Computed values

We ran B3LYP-D4/C-PCM on the fourth transition state in the aqueous cleavage of the Ge-O bond of GeF3-OSiH3 (a cluster model of SiGe's oxide) by acid hydrolysis with H3O⁺ (3 further explicit waters, etchant at 1 mol/L, associative path; at this point: H transfer) and found that its germanium–oxygen separation along the bond to the leaving group is 1.961 Å and its imaginary frequency (absolute value) is 394 cm⁻¹.
When Nb diffusion along the Σ5 (310)[001] symmetric tilt grain boundary in fcc Rh is calculated with PBEsol (remark: the same calculation in r2SCAN missed its lab check), the activation energy Q for diffusion parallel to [1-30], incl. any defect formation is 1.86 eV.
When the aqueous equilibrium [Cu(C2H3N3)2(H2O)3]²⁺ ⇌ [Cu(C2H2N3)(C2H3N3)(H2O)3]⁺ + H⁺ (ligand, in any protonation state: 1,2,4-triazole) is calculated with PBE0-D3(BJ)/SMD//B3LYP-D4 with no outer waters and a literature proton hydration energy (remark: the same calculation in ωB97M-V/SMD missed its lab check; the method's mean absolute error on like measurements is 4.1 log units), the dissociation constant (pKa, 25 °C) is 4.7.
We ran optB88-vdW//rev-vdW-DF2 on NH3 adsorbed on the Mo(110) surface precovered with 6.2 × 10^14 I atoms/cm² (1.12 nm² surface supercell) (remark: the same calculation in rev-vdW-DF2 missed its lab check on clean surfaces) and found that its adsorption energy ΔE_ads (exothermic negative) is -0.91 eV and its change in adsorption energy relative to the clean surface (positive = weaker binding) is 0.21 eV.
We ran r²SCAN on r²SCAN+rVV10 geometries on an N atom (in C4H12HfN2; bonded to 2 C and Hf, and to Hf of the surface) of the adsorbed product of the step Hf(NMe2)3* → Hf(NMe2)2* + NMe2* (earlier: Hf(NMe2)4 dissociates at its bond to NMe2) on clean (-111) face of HfO2 in the monoclinic phase (adsorption density 0.76 nm⁻²) (remark: the product may have lower forms) and found that its ground-state Bader charge of N is -1.32 e, its final-state partial charge on N from Bader analysis, including the charge of the core hole is -1.22 e and its gain in QTAIM electron population of the adsorbate due to the core hole (exaggerates the charge transfer) is 0.24.
We ran r²SCAN+rVV10 on the ligand transfer O* + Htfac → O-H* + tfac* (tfac = trifluoroacetylacetonate), which hands tfac to a top Mg atom (originally bonded to 5 O) on MgO(100) at zero adsorbate coverage (surface unit cell of 1.41 nm²) and found that its ΔZPE of adsorption before reaction is 0 eV and its zero-point energy correction to the reaction energy, from separated reactants to product is -0.01 eV.
When the O atom (of those within 4 Å) whose 1s level changes most at an O vacancy holding one H (charge +1) in amorphous mixed oxide of indium, gallium and zinc in the atomic proportions 1:1:2 is calculated with LAK on r²SCAN geometries (remark: such values missed their lab check; a learned potential made the glass; some sites include a lasting rearrangement of the glass), the ¹⁷O NMR quadrupolar coupling magnitude abs(C_Q), averaged over 24 sites is 3.43 MHz, the min abs(C_Q) of ¹⁷O over 24 sites is 1.67 MHz, the upper end of the range of ¹⁷O C_Q magnitudes across 24 sites is 5.61 MHz, the 1σ scatter of absolute ¹⁷O C_Q values over 24 sites is 1.23 MHz, the ¹⁷O NMR quadrupolar coupling magnitude abs(C_Q), averaged over the 3 sites with 1 O–Ga and 2 O–Zn bonds each is 4.31 MHz and the ¹⁷O NMR quadrupolar coupling magnitude abs(C_Q), averaged over the 3 sites with 1 O–Ga and 3 O–Zn bonds each is 2.94 MHz.
We ran PBE0-D3(BJ)//ωB97X-D3(BJ) on the gas-phase ligand exchange GeCl2(CH3)2 + Al(CH3)3 → GeCl(CH3)3 + Al(CH3)2Cl (remark: not checked against measurements) and found that its Δ‡H at 298 K (singlet PES, referenced to separated reactants) is 52.5 kJ/mol.
When the In impurity on the (111) surface of iridium (space group Fm-3m, no. 225) (close-packed B step (triangular riser) of the non-reconstructed (332) vicinal face, 12.5 Å terrace width, In line density 1 per 8.1 Å of step, reference state: In dopant in a topmost-layer Ir site midway across the terrace) is calculated with PBEsol (remark: not checked against measurements), the site energy of the solute embedded in the step edge in place of one iridium atom is -0.66 eV, the E_site (solute replacing top-layer Ir at the step foot) is 1.41 eV, the site energy E_site as an adatom attached to the step edge (bulk reference for the extra host Ir atom) is -0.42 eV and the relative energy of the adatom-on-terrace configuration (additional Ir atom taken at the bulk energy per atom) is 0.36 eV.
When atomic H adsorbed on Ru(10-15) precovered with 1.8 dmbd per nm² (1.69 nm² cell, dmbd: 2,3-dimethylbutadiene) is calculated with optB88-vdW//rev-vdW-DF2 (remark: the same calculation in rev-vdW-DF2 missed its lab check on clean surfaces), the formation energy w.r.t. H2 gas is -0.59 eV.
When the dissociation of adsorbed NH2 into adsorbed NH and H on N-covered, Si-terminated tetragonal WSi2(112) (7.2 N nm⁻²) (1.24 nm² surface supercell) is calculated with RPBE//rev-vdW-DF2 (remark: the surface itself rearranges), the intrinsic activation energy of the surface step, from the adsorbed reactant is 1.82 eV, the Ea of the reverse step, with the products adsorbed apart as the reference is 1.64 eV and the ETS(covered) − ETS(clean), both relative to the gas phase is -0.16 eV.
When the initial complex of Ta(CH3)3Cl2 with GeH4 on the gas-phase ligand-exchange pathway to TaH(CH3)2Cl2 + GeH3CH3 (spin singlet) is calculated with ωB97X-D3(BJ), the Ge–C distance (bond formed in the reaction) is 3.97 Å and the germanium-carbon bond order from Mayer analysis for the bond that the reaction forms is 0.00.